| Formula | Symmetry | System | Theory | Remark | Result |
|---|---|---|---|---|---|
| SiCl4 adsorbed on GaN(0001), F-terminated at θ = 3/4 with respect to top Ga | - | coverage 0.95 per nm², reacted: split into SiCl3 (on F) and Cl (on Ga), 1 Si-Cl bond opened | HSE06-D3//r²SCAN+rVV10 | not checked against measurements; the slab has an unscreened polarization field; other products may be lower | reactive adsorption energy from the gas (negative if exothermic) -1.78 eV |
| tantalum(IV) carbide | #225 | N interstitial defect (N_{i}), N2 partial pressure of 1 bar, provided no compound precipitates | PBEsol on rescaled r²SCAN geometries | not checked against measurements | log₁₀ solubility of N (N/host atomic ratio) at 100 °C -57.1; log₁₀ solubility of N (N/host atomic ratio) at 400 °C -33.6; log₁₀ solubility of N (N/host atomic ratio) at 800 °C -22.6 |
| the aqueous cleavage of the Si-O bond of Si(OH)3-OGa(OH)2(H2O) (a cluster model of a silicate of Ga) by acid hydrolysis with H3O⁺ | - | 3 further explicit waters, etchant at 1 mol/L, associative path | LC-ωPBE-D3(BJ)/SMD//B3LYP-D4 | this method missed its lab check; in ωB97M-V/SMD it lies below a neighboring minimum, so is no barrier from that side; includes the metal's uptake of water; the metal may hold too few waters; forms with a further bridge, which can be much lower, were left out | ΔG_TS1 relative to the sum of the isolated reactants (Si–O bond making, T = 25 °C) 52.7 kJ/mol |
| electron-impact fragmentation of Sb(SH)3 gas into the positive ion Sb(SH)2⁺ and the negative ion SH⁻ | - | - | PBE0-D3(BJ)//ωB97X-D3(BJ) | not checked against measurements | thermochemical threshold at 0 K 7.65 eV |
| inward diffusion of B at the ferromagnetic Co(0001) surface | - | 2.1 B/nm², most stable site at depth ≤ 2.15 Å → most stable site at 2.15–4.3 Å depth | r²SCAN+rVV10 on rescaled rev-vdW-DF2 geometries | not checked against measurements; a lower route may have been missed | overall energy barrier without zero-point correction 2.01 eV |
| methylated a-SiO2 (SiOCH model) with 2.8 Si-CH3 and 1.4 OH per nm² | - | reaction O-H* + Ru(tmm)(CO)3 → O-Ru(CO)3(tmm·H)* (Ru(tmm)(CO)3 = tricarbonyl(trimethylenemethane)ruthenium) at a full inhibitor layer of butyltrihydroxysilane (bound by Si(nBu)(OH)3 → SiC4H11O3* + H*; 2.8 per nm²), surface cell area 1.45 nm² | r²SCAN+rVV10 | not checked against measurements; one patch of a glass that a learned potential made; the slab may have a lower form | reaction energy from the separated reactants to the adsorbed products 0.71 eV |
| self-trapped hole center in a-Ga2O3 (peroxide configuration, q = +2) | - | arithmetic mean over sites at the VB maximum | HSE06 (relaxed in HSE06) | a learned potential made the glass; not checked against measurements, and a related check on crystals missed | effective electron correlation energy (U) -0.69 eV |
| the reaction CH2NH* → CH2N* + H* on Al/Rh-terminated RhAl(110) | - | - | optB88-vdW//rev-vdW-DF2 | the same calculation in rev-vdW-DF2 missed its lab check | activation barrier relative to the adsorbed reactant 0.88 eV; apparent activation barrier, referenced to the gas-phase reactant -0.45 eV |
| gas-phase reaction AlH2(Me-amd) → AlH + HMe-amd | - | HMe-amd: N,N'-dimethylacetamidine, Me-amd: N,N'-dimethylacetamidinate | ωB97M(2)//PBE0-D3(BJ) | the same calculation in ωB97M-V missed its lab check on main-group barriers; the saddle lies below the separated products; a bond opens before this saddle, over an unknown barrier | activation enthalpy at 298 K (one step) 268.4 kJ/mol |
| H-terminated Si(111) with one H per top-layer Si atom | - | etch step H2O2(g) → H2O (near the surface, with no covalent bond to it) + O (on its neighbour Si and the site's own Si), with the surface's Si-Si (the named bond) parted (the first reaction of H2O2 near the Si-Si back bond of (*Si)2SiF2; once the site has reacted with 1 HF), 1.15 nm² supercell | transition-state theory on rev-vdW-DF2//r²SCAN+rVV10 | r2SCAN+rVV10 missed its lab check on barriers; another bond may react more easily | log10 of the pseudo-first-order rate constant in s⁻¹ per free site, from the gas at 1 Torr and 25 °C 1.2; log10 of the pseudo-first-order rate constant in s⁻¹ per free site, from the gas at 1 Torr and 250 °C 1.3; log10 of the pseudo-first-order rate constant in s⁻¹ per free site, from the gas at 1 Torr and 600 °C 1.6; log10 k_ads→TS (s⁻¹) at 25 °C, adsorbed state as reactant 7.6; log10 k_ads→TS (s⁻¹) at 250 °C, adsorbed state as reactant 9.3; log10 k_ads→TS (s⁻¹) at 600 °C, adsorbed state as reactant 10.2 |
| aluminium | #225 | brittle cleavage on a (111) plane containing an interstitial oxygen layer, oxygen sheet concentration 3.63/nm², equivalent to 1 in every 4 primitive planar cells, neutral supercell, split at an interlayer distance of 2.30 Å | PBEsol on rescaled r²SCAN geometries | not checked against measurements | change in rigid work of separation per O atom relative to the pure crystal -0.84 eV; maximum traction under rigid separation (estimated at the r2SCAN peak-traction opening) 10.2 GPa; estimated change in peak cohesive stress (σ_max − σ_max,pure)/σ_max,pure at the r2SCAN peak-traction opening -16.0 % |
| amorphous InGaZnO4 | - | Zn atom (neighbours O at 1.98, 2.03, 2.04 and 2.14 Å; H at 1.71 Å; nearest metal Ga at 2.84 Å; 1.71 Å from the defect) at interstitial H (charge -1; as H on metal; nearest metals Zn at 1.7 Å, Ga at 1.8 Å, Zn at 2.7 Å, Ga at 2.9 Å and Zn at 3.0 Å) | DFT (r2SCAN) | not checked against measurements; a learned potential made the glass; usually not the lowest form at this charge; without the cell's charged background, about 0.2 eV higher per unit of positive charge; with the core hole its sign may differ | initial-state chemical shift of the Zn 1s binding energy from its mean in the defect-free film 0.17 eV; Zn 1s binding energy shift in the initial-state approximation, relative to the same atom without the defect -0.14 eV |
| amorphous mixed oxide of indium, gallium and zinc in the atomic proportions 5:1:6 | - | O atom (neighbours Zn at 1.91 Å (which has 4 O), In at 2.15 Å (5 O), In at 2.35 Å (6 O), In at 2.43 Å (6 O); 2.79 Å from the defect) at an O vacancy (charge +2; the missing O was bonded to 2 In and 2 Zn; nearest metals Zn at 1.9 Å, In at 2.2 Å, In at 2.3 Å, Zn at 2.6 Å and Ga at 3.2 Å) | LAK on r²SCAN geometries | such values missed their lab check; a learned potential made the glass; the sign means little, as η is near 1 | ¹⁷O NMR quadrupolar coupling parameter C_Q 3.03 MHz; quadrupolar asymmetry 0.86 |
| CaCu5-type SrCu5 | P6/mmm | - | LAK | not checked against measurements | A_FS (sum of spin-up and spin-down) 29.0 Å⁻²; mean Fermi velocity v_F 7.39 ×10⁵ m/s; N(E_F) 0.495 states/(eV atom) |
| reaction in which gaseous Ir(acac)(CO)2 and BH3 swap ligands to produce gaseous IrH(CO)2 and BH2OC(CH3)(CHC(CH3)(O)) | - | acac: acetylacetonate | ωB97X-D3(BJ) | - | Ir–H internuclear separation for the new bond in the first-listed product 1.54 Å; Ir–H Mayer bond order in the first product (new bond) 0.97; q_Ir (Hirshfeld, product 1) -0.01 e; newly formed B–O bond distance in product 2 1.53 Å; Mayer bond order between the newly bonded B and O atoms in the second product 1.58; Hirshfeld (stockholder) charge on the second product's B atom 0.06 e |
| amorphous mixed oxide of indium, gallium and zinc in the atomic proportions 2:1:3 | - | O atom (bonded to 1 In, 1 Ga and 2 Zn; 2.65 Å from the defect) at an O vacancy holding one H (charge -1; as H on metal; the missing O was bonded to 1 In, 2 Ga and 1 Zn; nearest metals Ga at 1.3 Å, In at 1.7 Å, Zn at 2.7 Å, Ga at 3.1 Å and Zn at 3.3 Å) | DFT (r2SCAN) | not checked against measurements; a learned potential made the glass; metals trap two of the electrons, and in HSE06 such forms are almost never as stable as charge +1; without the cell's charged background, about 0.2 eV higher per unit of positive charge; with the core hole its sign may differ | initial-state chemical shift of the O 1s binding energy from its mean in the defect-free film 0.06 eV; O 1s binding energy shift in the initial-state approximation, relative to the same atom without the defect -0.24 eV |